Computed values

| Formula | Space group | Case | Theory | Result |
|---|---|---|---|---|
| 4H-silicon carbide | - | Cu substituting for C (Cu_C), Wyckoff 2a site, 4-fold coordinated by Si, mean neighbour distance 1.89 Å | r²SCAN | nearest-neighbor Cu-Si distance (charge state -2) 2.04 angstrom; displacement of Cu from the lattice site in charge state -2 0.05 angstrom |
| GeSi3 | P-4m2 | Cu interstitial defect (Cu_i), ordered phase of the alloy | HSE06 | nearest-neighbor Cu-Si distance (charge state +1) 2.45 angstrom; nearest-neighbor Cu-Si distance (charge state 0) 2.39 angstrom |
| B20 ruthenium monosilicide | - | Cu interstitial defect (Cu_i) | HSE06 | nearest-neighbor Cu-Si distance (charge state +1) 2.07 angstrom; nearest-neighbor Cu-Si distance (charge state 0) 2.08 angstrom |